DFT results

Within r2SCAN, the 19 O atoms (those within 4 Å of the defect) at an O vacancy holding one H (charge -1; as H on metal; the missing O was bonded to 2 In and 1 Ga; nearest metals Zn at 1.7 Å, In at 2.0 Å, In at 2.5 Å, Zn at 3.0 Å and Ga at 3.5 Å) in melt-quenched amorphous InGaZnO₄ (quench rate 270 K/ps) (remark: not checked against measurements; a learned potential made the glass; it may ionize in a larger cell; metals trap two of the electrons, and in HSE06 such forms are almost never as stable as charge +1; without the cell's charged background, about 0.2 eV higher per unit of positive charge) is found to have a mean initial-state O 1s binding-energy shift (relative to the same atoms without the defect) of -0.14 eV.